| formula | space group | functional | result |
|---|---|---|---|
| Sr2Pt2Bi | C2/c | r2SCAN+rVV10 | 450 nm reflectance 42 %; 550 nm reflectance 46 %; 633 nm reflectance 46 %; 650 nm reflectance 44 % |
| C₁₅H₁₇Cl₂NO | Cc | HSE06 hybrid DFT | calculated min. direct gap 4.53 eV; calculated band gap in the presence of spin-orbit coupling 4.53 eV |
| Y₂Rh₄ZnGe₃ | P4̄m2 | r2SCAN meta-GGA | V/N 17.4 Å³/atom |
| C₂₄H₃₂O₅ | P1 | r2SCAN+rVV10 | H–O nearest-neighbor distance 0.98 Å; C–H nearest-neighbor distance 1.08 Å; C–O nearest-neighbor distance 1.22 Å; smallest carbon–carbon separation d_min 1.38 Å |